First-principles data

We ran ωB97X-D3(BJ) on the precursor complex in the gas-phase ligand metathesis of WHF₅ with BH₃ giving WH₂F₄ and BH₂F (S = 0) and found that its S − ΣS(free reactants) at 298 K, 1 bar is -170.4 J/(mol K), its bond length d_W–B of the additional bond between the two reacting species is 2.43 Å, its Mayer bond index of the additional W–B bond joining the two reactants is 0.46, its bond length d_H–B of the additional bond between the two reacting species is 1.28 Å, its Mayer bond index of the additional H–B bond joining the two reactants is 0.50 and its sum of Hirshfeld charges on the atoms of the first reactant is 0.13 e.